{"formula": "SiO2 (amorphous, surface OH: 4.1 nm⁻²)", "case": "band of the twist of CH2 bonded to C and N (mixed with the rock of CH3 bonded to C; 3 modes per cell) at the reacting site before the step O-H* + O-Hf(NEtMe)3* → (O)2Hf(NEtMe)2* + HNEtMe (earlier: Hf(NEtMe)4 binds at O-H and loses NEtMe as HNEtMe), 1.5 nm² cell", "xc": "DFT (PBEsol)", "remark": "not checked against measurements; one small patch, and a learned potential made the glass", "IR intensity per cell with the field normal to the surface [km/mol]": 1.4}
{"formula": "clean (2 × 1) Si(001) surface", "case": "band of the bend of SiH bonded to two Cl and Ge (the lower in wavenumber of 2 such; one mode per cell) at the reacting site after the step SiH2Cl2(g) → SiHCl2* + H* (at neighbouring atoms of two dimers in one row (bare Ge and bare Ge)), 2.4 nm² cell", "xc": "DFT (PBEsol)", "remark": "not checked against measurements; the product may have lower forms", "IR intensity per cell with the field normal to the surface [km/mol]": 61}
{"formula": "bare (0001) surface of β-Si3N4", "case": "band of the twist of CH2 bonded to C and N (mixed with the wag of CH2 bonded to C and N; the higher in wavenumber of 2 such; 3 modes per cell) at the reacting site after the step Hf(NEtMe)4 → Hf(NEtMe)3* + NEtMe*, 1.5 nm² cell", "xc": "r²SCAN+rVV10", "remark": "not checked against measurements; the product may have lower forms", "IR intensity per cell with the field normal to the surface [km/mol]": 1.1}
{"formula": "4H-SiC(0001) slab with one H adsorbed on every first-layer Si atom", "case": "band of the skeletal bend at Mo bonded to Cl, two O and Si (mixed with the Mo-Cl stretch of Cl bonded to Mo; one mode per cell) at the reacting site after the step Si-H* + MoO2Cl2 → Si-MoO2Cl* + HCl, 1.0 nm² cell", "xc": "r²SCAN+rVV10", "remark": "not checked against measurements; the product may have lower forms", "IR intensity per cell with the field normal to the surface [km/mol]": 4.0}
{"formula": "hydroxylated m-HfO2(-111) surface (OH coverage: 2.3 nm⁻² terminal, 2.3 nm⁻² bridging)", "case": "band of the O-H stretch of hydrogen-bonded OH bonded to two Hf (the lower in wavenumber of 2 such; one mode per cell) at the reacting site before the step (O)2HfCl2* + H2O → (O)2HfCl(OH)* + HCl (earlier: HfCl4 binds at O-H and loses Cl as HCl, then the grafted group loses Cl as HCl to another O-H), 1.3 nm² cell", "xc": "r²SCAN+rVV10", "remark": "not checked against measurements", "IR intensity per cell with the field normal to the surface [km/mol]": 26}
{"formula": "clean Cu(111) surface", "case": "band of the bend of CH bonded to two C (the 5th highest in wavenumber of 8 such; 2 modes per cell) at the reacting site after the step aniline → NHPh* + H* (aniline dissociates at a bond to H), 0.9 nm² cell", "xc": "r²SCAN+rVV10", "remark": "not checked against measurements; the product may have lower forms", "IR intensity per cell with the field normal to the surface [km/mol]": 0.0}
{"formula": "bare Ru(0001)", "case": "band of the up-and-down vibration of H bonded to three Ru (one mode per cell) at the reacting site before the step Cl* + H* → HCl (earlier: HCl dissociates at a bond to H), 1.0 nm² cell", "xc": "rev-vdW-DF2", "remark": "not checked against measurements", "IR intensity per cell with the field normal to the surface [km/mol]": 0.3}
{"formula": "(2×1)-reconstructed Ge(100) surface with each dimer capped by one OH and one H and all OH on the same side of the row", "case": "band of the Ge-H stretch of GeH bonded to three Ge (3 modes per cell) at the reacting site before the step O-H* + HfCl4 → O-HfCl3* + HCl, 1.3 nm² cell", "xc": "r²SCAN+rVV10", "remark": "not checked against measurements; this method's intensities are noisy on Si and Ge, and weak ones by twofold or more", "IR intensity per cell with the field normal to the surface [km/mol]": 70}
{"formula": "hydroxylated α-Al2O3(0001), with 15.3 bridging OH per nm²", "case": "band of the O-H stretch of OH bonded to two Al (the lower in wavenumber of 2 such; one mode per cell) at the reacting site before the step O-H* + SiMe2(NMe2)2 → O-SiMe2(NMe2)* + HNMe2, 1.4 nm² cell", "xc": "r²SCAN+rVV10", "remark": "not checked against measurements", "IR intensity per cell with the field normal to the surface [km/mol]": 7.1}